RuRh8 (I4/mmm) by DFT (PBEsol) -> K_0 301 GPa